Simulation summary

| Compound | Space group | Case | Functional | Remark | Result |
|---|---|---|---|---|---|
| Hf2Sn4Nb2O13 | P21 | - | r2SCAN | - | volume 15.0 Å3/atom |
| NiTlNa<sub>4</sub>O<sub>3</sub> | P4/mmm, No. 123 | - | r2SCAN | - | crystallographic density D<sub>x</sub> 4.85 g cm⁻³; signed distance to the hull of all other phases (positive above) 86 meV atom⁻¹; cohesive energy per atom 3.31 eV/atom; density of states at the Fermi level 0.02 per eV per atom |
| InCu<sub>2</sub>BiTe<sub>4</sub> | P1, No. 1 | - | r2SCAN+rVV10 | - | ΔE<sub>f</sub> -0.24 eV/atom |
| A15 Nb3Si | Pm-3n | no spin | r2SCAN | - | ΔE<sub>f</sub> -0.41 eV/atom |
| B17C5 | P1 | - | r2SCAN | - | incompressibility 253 GPa |
| Au<sub>4</sub>SrS<sub>3</sub> | P2<sub>1</sub>/m, No. 11 | - | r2SCAN | - | crystallographic density D<sub>x</sub> 8.40 g cm⁻³; signed distance to the hull of all other phases (positive above) 18 meV atom⁻¹; cohesive energy per atom 3.73 eV/atom |
| Pr<sub>5</sub>As<sub>2</sub>O<sub>10</sub>Cl | C2/m, No. 12 | - | r2SCAN+rVV10 | 4f moments left out | magnetization M 0.00 μB per atom |
| Sn3S5 | P-1 | - | r2SCAN+rVV10 | - | calculated energy band gap 0.43 eV |
| Mn<sub>4</sub>Cr<sub>2</sub>GeSiC<sub>2</sub> | I-42m, No. 121 | - | r2SCAN | - | incompressibility 137 GPa |
| GaSiP | Imm2, No. 44 | no spin | r2SCAN | - | ΔE<sub>f</sub> -0.31 eV/atom |
| MnTh2N4 | I4/mmm | - | r2SCAN | - | magnetization M 0.00 μB per atom |
| CuZnCoFeS4 | P-421m | - | r2SCAN+rVV10 | - | crystallographic density D<sub>x</sub> 4.24 g cm⁻³; signed distance to the hull of all other phases (positive above) 33 meV atom⁻¹; cohesive energy per atom 4.11 eV/atom |